Calculated properties

With r²SCAN, we obtain for Y4PdTe [Pnma] a Te 5p orbital occupancy per atom of 4.4 and a barycentre of the filled part of the Te 5p band referenced to the Fermi energy of -4.36 eV.